{"formula": "Co10Ni5Pt", "sg": "Immm, #71", "xc": "N12", "magnetic moment per atom [μB per atom]": 1.21}
{"formula": "Ni3Sn2Sb2", "sg": "Cm", "case": "(010) surface, 6.0 Å film", "xc": "r²SCAN+rVV10", "surface energy σ [J m-2]": 1.19}
{"formula": "SrEuAu2Zn4Ge2", "sg": "Amm2, #38", "xc": "HSE06", "density of electronic states g(E) within roughly 0.4 eV on either side of the Fermi level [states/eV per atom]": 0.280, "near-EF spin polarization [%]": 0.83, "maximum local spin moment [μB]": 6.971, "mixing enthalpy with respect to I4mm EuAuZn2Ge and I4mm SrAuZn2Ge [meV atom⁻¹]": -0.046}
{"formula": "Ca2TiRh4As3", "sg": "P-4m2, #115", "case": "Pb_As (4-fold site), 1 in 9", "xc": "OFR2", "remark": "doubtful: it includes the strain energy of another functional's geometry", "substitutional energy [eV]": 1.71}
{"formula": "Sr2Ag3Zn", "sg": "Fmmm, #69", "case": "Mg_Zn, 1 in 6", "xc": "PBEsol", "substitutional energy [eV]": 0.24}
{"formula": "FeCo4Ni7(001) surface", "sg": "P-1, #2", "case": "18.0 Å film", "xc": "HSE06", "remark": "doubtful: it includes the strain energy of another functional's geometry", "surface energy σ [J m-2]": 1.60}
{"formula": "Ga4Se3S", "sg": "Pmn21", "case": "neutral S vacancy, 32-atom cell, from the pure elements", "xc": "rVV10", "energy of formation [eV]": 2.99}
{"formula": "HgZn3Te4", "sg": "Pmn21", "case": "Bi substituting for Hg, 1 in 4", "xc": "PET-OMAD-S (machine-learned potential)", "substitutional energy [eV]": 0.93}
{"formula": "CsNa2F3(010) surface", "sg": "Immm, #71", "case": "4.6 Å film", "xc": "r²SCAN", "IP [eV]": 6.69}
{"formula": "Bi-I", "xc": "PBEsol+SOC", "remark": "doubtful", "density of electronic states g(E) within roughly 0.4 eV on either side of the Fermi level [states/eV per atom]": 0.211}
{"formula": "Sr5Ag3", "sg": "Fmmm, #69", "case": "Sr_i[0], 32-atom cell", "xc": "AM05", "density of electronic states g(E) within roughly 0.4 eV on either side of the Fermi level [states/eV per atom]": 0.704}
{"formula": "ordered W0.4Mo0.6Se2", "sg": "Cm, #8", "case": "2D form, 2 layers", "xc": "LDA", "remark": "doubtful", "IP [eV]": 5.31}